ordered Sn0.5Ge0.5Pb2 (space group Cm, monoclinic) by LDA → density of states N(E) averaged over approximately EF ± 0.2 eV 0.233 states/eV per atom
In3Al2N2P3 (space group R3m, rhombohedral) by GAM → ΔHf 0.14 eV per atom
TiNi2Au (space group P4/mmm) by r2SCAN → volume per atom 13.3 A^3/atom
YCu4Ga (space group Cmmm, orthorhombic) by r2SCAN → calculated electronic band gap 0.00 eV